{"compound": "P42/nmc tetragonal HfO₂, Be on 3.12% of cation sites, compensating O vacancies on 1.56% of O sites", "system": "Hf₃₁BeO₆₃ SQS supercell, one configuration, matched to the polar phase's (001) plane at 0% biaxial strain, own lowest-energy orientation", "method": "r²SCAN+rVV10", "remark": "the tetragonal cell is distorted, and is tetragonal only on average", "mean Bader net atomic charge on beryllium [e]": 1.76}